- Bi(0001) on MgO(001) (rock salt structure): r2SCAN+rVV10 interface distance d_int 3.31 angstrom
- film of fcc platinum(100) on tetragonal scandium vanadate (101): r2SCAN+rVV10 closest atomic contact across the interface 2.15 angstrom, interface dipole potential 1.46 eV
- film of B2 TbMg(110) on bcc tungsten(100), lattice match 4: r2SCAN+rVV10 work of separation per unit area 4.11 J/m2, closest atomic contact across the interface 2.85 angstrom, contact potential across the interface -0.669 eV
- film of monoclinic SrBi2O4(100) on tetragonal zinc germanium phosphide (110): r2SCAN+rVV10 work of separation per unit area 0.442 J/m2, closest atomic contact across the interface 1.82 angstrom, interface dipole potential -1.60 eV
- marcasite-type osmium diantimonide (110) deposited on hexagonal molybdenum ditelluride (0001): r2SCAN+rVV10 with HSE06 band edges Ev(OsSb2) - Ev(MoTe2) -0.159 eV, Ec(OsSb2) - Ec(MoTe2) -0.483 eV
- P-4m2 InGaP2(112) [zincblende (110)] on Pm-3m TlBr(110): r2SCAN+rVV10 work of separation per unit area 0.622 J/m2, closest atomic contact across the interface 2.65 angstrom, interface dipole potential 0.802 eV
- cubic cobalt monosilicide (100)/orthorhombic Ba2PdF6(100) interface: r2SCAN+rVV10 with HSE06 band edges (remark: this method failed a lab check: a barrier's change between two metals on one substrate) electron injection barrier 1.03 eV, hole injection barrier 2.99 eV
- In0.6875Ga0.3125As/indium arsenide interface, (001) orientation, at the in-plane lattice constant of In0.6875Ga0.3125As: HSE06 + spin-orbit coupling Ec(InAs) - Ec(In0.6875Ga0.3125As) -0.0502 eV, Ev(In0.6875Ga0.3125As) - Ev(InAs) -0.0894 eV, computed energy gap of In0.6875Ga0.3125As 0.457 eV, computed energy gap of InAs 0.318 eV
- perovskite yttrium chromite (110) deposited on hexagonal zinc oxide (10-10): r2SCAN+rVV10 with HSE06 band edges Ev(YCrO3) - Ev(ZnO) 0.129 eV, Ec(YCrO3) - Ec(ZnO) 2.04 eV
- Fm-3m Al(110) on I-42d CuGaTe2(110): r2SCAN+rVV10 (remark: this method failed a lab check: work of separation) work of separation per unit area 0.904 J/m2
- PuBr3-type dysprosium chloride (001) deposited on cubic zinc gallate (100): r2SCAN+rVV10 with HSE06 band edges (remark: 4f levels left out) Ev(DyCl3) - Ev(ZnGa2O4) 0.613 eV, Ec(DyCl3) - Ec(ZnGa2O4) 0.978 eV
- film of cubic nickel monoaluminide (110) on h-YInO3(11-20): r2SCAN+rVV10 (remark: this method failed a lab check: work of separation) work of separation per unit area 1.68 J/m2
- orthorhombic tantalum(V) nitride (001) deposited on cubic sodium chloride (100): r2SCAN+rVV10 with HSE06 band edges Ev(Ta3N5) - Ev(NaCl) 2.76 eV, Ec(Ta3N5) - Ec(NaCl) -1.69 eV
- ZrFe6Ga6 [Immm]: r2SCAN bulk modulus 137 GPa
- tetragonal lanthanum oxytelluride (101) deposited on monoclinic hafnium triselenide (101), lattice match 2: r2SCAN+rVV10 with HSE06 band edges Ev(La2O2Te) - Ev(HfSe3) -0.193 eV, Ec(La2O2Te) - Ec(HfSe3) 1.60 eV
- molybdenum contact to gallium arsenide (001): r2SCAN interfacial energy σ 1.47 J/m2
- monolayer MoSi2N4 contacted by gold(111): r2SCAN+rVV10 with HSE06 band edges (remark: this method failed a lab check: a barrier's change between two contacts, against spectra) electron injection barrier 0.832 eV, hole injection barrier 1.54 eV
- F-43m CdTe(110) on Pm-3m SrTiO3(110): r2SCAN+rVV10 with HSE06 band edges Ev(CdTe) - Ev(SrTiO3) 2.20 eV, Ec(CdTe) - Ec(SrTiO3) 0.153 eV
- film of hexagonal gallium nitride (11-20) on cubic calcium oxide (100): r2SCAN+rVV10 work of separation per unit area 0.857 J/m2, closest atomic contact across the interface 1.98 angstrom, interface dipole potential 2.11 eV
- Fm-3m Au(100) on C2/c SrAl4O7(100): r2SCAN+rVV10 with HSE06 band edges (remark: this method failed a lab check: a barrier's change between two metals on one substrate) electron injection barrier 2.94 eV, hole injection barrier 2.65 eV
- film of anti-ThCr2Si2-type Gd2BiO2(001) on tetragonal BST50(110) [perovskite (100)]: r2SCAN+rVV10 closest atomic contact across the interface 2.60 angstrom, interface dipole potential -0.114 eV
- bcc niobium(110)/cubic barium zirconate (100) interface: r2SCAN+rVV10 with HSE06 band edges (remark: this method failed a lab check: a barrier's change between two metals on one substrate) electron injection barrier 0.809 eV, hole injection barrier 3.87 eV
- Rh3Al/zirconia interface: r2SCAN (remark: a learned potential made the glass; this method failed a lab check: effective work function on HfO₂) metal gate effective work function 4.43 eV
- rock-salt barium monoxide [#225]: r2SCAN bulk modulus 76 GPa; vs expt.: bulk modulus 70.7 GPa (298 K, adiabatic)